rev-vdW-DF2 predicts that the band of the O-H stretch of hydrogen-bonded OH bonded to Si (one mode per cell) at the reacting site after the step O-H* + HfCp2Cl2 → O-Hf(C5H5)2Cl* + HCl on hydroxylated α-cristobalite SiO2(101) (single silanols, 4.9 OH/nm²) (lateral cell size 1.6 nm²) (remark: not checked against measurements; the product may have lower forms) has an IR intensity per cell with the field normal to the surface of 170 km/mol.